- FeCo3Rh4As8 (space group Cm): LDA density of states within about 0.4 eV of the Fermi level 0.539 states/eV per atom